Calculated properties

amorphous oxide of In and Zn in the atomic ratio 1:1, O atom (bonded to 2 In and 2 Zn; 2.92 Å from the defect) at an O vacancy (charge +2; the missing O was bonded to 2 In and 2 Zn; nearest metals In at 2.2 Å, Zn at 2.3 Å, Zn at 2.5 Å, In at 2.7 Å and Zn at 2.9 Å) / LAK on r²SCAN geometries (remark: such values missed their lab check; a learned potential made the glass; includes a lasting rearrangement of the glass) / C_Q(¹⁷O) -1.80 MHz
β-Ga2O3 (C2/m) with As on 4.17% of the Ga sites (1.6×10²¹ cm⁻³), periodic array of neutral dopants, site beside 6 O, at the undoped r2SCAN lattice, site symmetry m, no spin-orbit coupling / TASK on r²SCAN geometries (remark: not checked against measurements) / calculated undoped host band gap 4.058 eV